monoclinic HfO2 [P21/c], interstitial O; hybrid DFT (HSE06) (remark: shallow levels aren't counted); highest stable charge: 2 e; lowest stable charge: -2 e
m-O2Zr, oxygen-site fluorine paired with hydrogen in an interstitial position; DFT (r2SCAN); transition level above valence band (+2/0): 2.99 eV